Crystal  Space group  System  Theory  Result  experiment
CrAl₂HgCl₈  No. 81  -  r2SCAN+U  density 2.78 g/cc; formation energy ΔEcp relative to the most competing phases 69 meV atom⁻¹  -
Rb3CuCl5  P-1  -  r2SCAN+rVV10  density 3.35 g/cc; formation energy ΔEcp relative to the most competing phases 69 meV atom⁻¹; cohesive energy 3.22 eV atom⁻¹  -
MnCs₃Cl₅  No. 193  -  r2SCAN+rVV10  density 3.71 g/cc; formation energy ΔEcp relative to the most competing phases 92 meV atom⁻¹; cohesive energy 3.45 eV atom⁻¹  MnCs3Cl5 (Cs3CoCl5 type, I4/mcm): density = 3.35 g/cm³ (directly measured)
RhNiF₆  No. 148  -  DFT-PBE  density 4.56 g/cc; formation energy ΔEcp relative to the most competing phases -46 meV atom⁻¹; cohesive energy 3.78 eV atom⁻¹; Fermi-level density of states 0.60 per eV per atom  -
Gd₃LaO₄Cl₄  No. 38  -  DFT-r2SCAN  density 6.26 g/cc; formation energy ΔEcp relative to the most competing phases 8 meV atom⁻¹; cohesive energy 6.12 eV atom⁻¹  -
PtMn₄  No. 12  -  DFT-r2SCAN  density 9.42 g/cc; cohesive energy 4.08 eV atom⁻¹; Fermi-level density of states 0.72 per eV per atom  -
BiAuNa₂  No. 67  -  DFT-r2SCAN  density 6.76 g/cc; formation energy ΔEcp relative to the most competing phases 33 meV atom⁻¹; cohesive energy 2.38 eV atom⁻¹  -
FeV  No. 221  spin polarization neglected  DFT-PBE  density 7.55 g/cc; cohesive energy 5.23 eV atom⁻¹; Fermi-level density of states 2.80 per eV per atom  -
CrMoB₈  No. 10  -  DFT-PBE  density 4.87 g/cc; formation energy ΔEcp relative to the most competing phases 65 meV atom⁻¹; cohesive energy 6.27 eV atom⁻¹; Fermi-level density of states 0.10 per eV per atom  -
H₃OAlF₄  No. 12  -  r2SCAN+rVV10  density 2.41 g/cc; formation energy ΔEcp relative to the most competing phases 13 meV atom⁻¹; cohesive energy 4.39 eV atom⁻¹  -
Ru₆GdP₄  No. 187  -  DFT-r2SCAN  density 9.58 g/cc; cohesive energy 5.84 eV atom⁻¹; Fermi-level density of states 0.37 per eV per atom  -
Au₂RbCs  No. 63  -  DFT-PBE  density 4.80 g/cc; formation energy ΔEcp relative to the most competing phases 43 meV atom⁻¹; cohesive energy 2.15 eV atom⁻¹  -
WNb₄Si₃  No. 140  -  DFT-PBE  density 8.41 g/cc; formation energy ΔEcp relative to the most competing phases -13 meV atom⁻¹; cohesive energy 6.85 eV atom⁻¹; Fermi-level density of states 0.71 per eV per atom  -
cesium auride  No. 194  -  DFT-PBE  density 5.35 g/cc; formation energy ΔEcp relative to the most competing phases 28 meV atom⁻¹; cohesive energy 2.17 eV atom⁻¹  CsAu (CsCl type, Pm-3m): density = 7.065 g/cm³
lanthanum niobate  No. 141  -  DFT-PBE  density 4.88 g/cc; formation energy ΔEcp relative to the most competing phases 38 meV atom⁻¹; cohesive energy 7.07 eV atom⁻¹  LaNbO4 (monoclinic, C2/c): density = 5.906 g/cm³ (powder, X-ray density, XRD unit cell)
BiTeBr  P3m1  -  r2SCAN+D4  density 6.48 g/cc; formation energy ΔEcp relative to the most competing phases -38 meV atom⁻¹  density = 6.65 g/cm³
CoRbO₂  No. 166  -  DFT-PBE  density 5.93 g/cc; formation energy ΔEcp relative to the most competing phases 221 meV atom⁻¹; cohesive energy 4.00 eV atom⁻¹  CoRbO2 (orthorhombic, Pbca): density = 4.46 g/cm³ (powder, directly measured, not X-ray density)
Ca₃Na₂Sb₄  No. 4  -  r2SCAN+rVV10  density 4.16 g/cc; cohesive energy 3.13 eV atom⁻¹  -
URuGe  Pnma  no spin  DFT-r2SCAN  density 12.17 g/cc; cohesive energy 5.64 eV atom⁻¹; Fermi-level density of states 1.498 per eV per atom  -
NaVMoO6  Cm  -  DFT-r2SCAN  density 3.81 g/cc; formation energy ΔEcp relative to the most competing phases 3 meV atom⁻¹; cohesive energy 5.47 eV atom⁻¹  -
Au₂Cs₃N₃  No. 164  -  r2SCAN+rVV10  density 5.73 g/cc; formation energy ΔEcp relative to the most competing phases 74 meV atom⁻¹; cohesive energy 3.27 eV atom⁻¹  -
lead pyrosulfate  No. 15  -  DFT-PBE  density 3.33 g/cc; formation energy ΔEcp relative to the most competing phases -5 meV atom⁻¹; cohesive energy 4.40 eV atom⁻¹  -
Hg₂AgCsI₆  No. 1  spin polarization neglected  r2SCAN+rVV10  density 5.71 g/cc; cohesive energy 2.04 eV atom⁻¹  -
Sm3AgSiS7  P63  -  DFT-r2SCAN  density 5.23 g/cc; formation energy ΔEcp relative to the most competing phases -20 meV atom⁻¹  -
CsCo2Cl5  P31m  -  r2SCAN+U+rVV10  density 3.27 g/cc; formation energy ΔEcp relative to the most competing phases 45 meV atom⁻¹  -
In₃Hf₄  No. 191  -  DFT-PBE  density 11.45 g/cc; formation energy ΔEcp relative to the most competing phases 36 meV atom⁻¹; cohesive energy 4.77 eV atom⁻¹; Fermi-level density of states 0.32 per eV per atom  -
Cd₂CaAs₂  No. 164  -  DFT-PBE  density 5.57 g/cc; formation energy ΔEcp relative to the most competing phases -68 meV atom⁻¹; cohesive energy 2.47 eV atom⁻¹  density = 5.74 g/cm³ (CaAl2Si2 type, X-ray density, X-ray diffraction)
PtNa₂Te  No. 63  -  rev-vdW-DF2  density 6.43 g/cc; formation energy ΔEcp relative to the most competing phases 130 meV atom⁻¹; Fermi-level density of states 0.13 per eV per atom  -
KReO4  Cmcm  -  r2SCAN+rVV10  density 4.56 g/cc; formation energy ΔEcp relative to the most competing phases 58 meV atom⁻¹; cohesive energy 5.39 eV atom⁻¹  KReO4 (tetragonal, I41/a): density = 4.68 g/cm³
Fe₂NiBa₃O₉  No. 186  -  DFT-r2SCAN  density 6.42 g/cc; cohesive energy 5.18 eV atom⁻¹  -
CrCu₃F₁₂  No. 148  -  r2SCAN+U  density 4.16 g/cc; formation energy ΔEcp relative to the most competing phases 15 meV atom⁻¹  -
copper metavanadate  No. 2  -  DFT-PBE  density 3.54 g/cc; formation energy ΔEcp relative to the most competing phases -7 meV atom⁻¹; cohesive energy 5.60 eV atom⁻¹  -